DFT results

Calculations on TlSn2(PO4)3 (R-3c) with r2SCAN yield a bulk-to-shear modulus ratio of 2.43, a longitudinal sound velocity vL of 6.49 km/s, a transverse sound velocity of 3.34 km/s, an average sound speed v_avg of 3.74 km/s, a Debye temperature θD of 463 K and a κph,min of 1.3 W/(m·K).
With r2SCAN+rVV10, we obtain for CuC3N3H4Cl (P-1) an effective electron mass at 6° to the c direction of 1.6 mₑ, an effective electron mass at 19° to the b* axis of 4.2 mₑ and an electron effective mass at 17° from the normal to the bc plane of 5.8 mₑ.